First-principles data

## HfZr9In2 (space group P4/mmm)
DFT-r2SCAN results
volume-normalized absorption cross section of a small nanosphere in water (400–700 nm): 15 μm²/μm³
volume-normalized absorption cross section of a small nanosphere in water (700–1350 nm): 4.1 μm²/μm³

## Sr4PdGa3 (space group Pmm2)
DFT-r2SCAN results
volume-normalized absorption cross section of a small nanosphere in water (400–700 nm): 28 μm²/μm³
volume-normalized absorption cross section of a small nanosphere in water (700–1350 nm): 8.2 μm²/μm³

## Ba2NdIrO6 (space group Fm-3m)
DFT-r2SCAN results
volume-normalized absorption cross section of a small nanosphere in water (400–700 nm): 7.9 μm²/μm³
volume-normalized absorption cross section of a small nanosphere in water (700–1350 nm): 1.1 μm²/μm³

## LaCuZn11 (space group C2/m)
DFT-r2SCAN results
volume-normalized absorption cross section of a small nanosphere in water (400–700 nm): 10 μm²/μm³
volume-normalized absorption cross section of a small nanosphere in water (700–1350 nm): 3.4 μm²/μm³

## Co3Ir (space group I4/mmm)
DFT-r2SCAN results
volume-normalized absorption cross section of a small nanosphere in water (400–700 nm): 12 μm²/μm³
volume-normalized absorption cross section of a small nanosphere in water (700–1350 nm): 3.9 μm²/μm³

## V2RuC (space group R-3m)
DFT-r2SCAN results
volume-normalized absorption cross section of a small nanosphere in water (400–700 nm): 10 μm²/μm³
volume-normalized absorption cross section of a small nanosphere in water (700–1350 nm): 2.8 μm²/μm³

## Sr2IrZn3Ge4 (space group P-4m2)
DFT-r2SCAN results
volume-normalized absorption cross section of a small nanosphere in water (400–700 nm): 20 μm²/μm³
volume-normalized absorption cross section of a small nanosphere in water (700–1350 nm): 5.7 μm²/μm³

## YScGa3 (space group Cmcm)
DFT-r2SCAN results
volume-normalized absorption cross section of a small nanosphere in water (400–700 nm): 17 μm²/μm³
volume-normalized absorption cross section of a small nanosphere in water (700–1350 nm): 5.7 μm²/μm³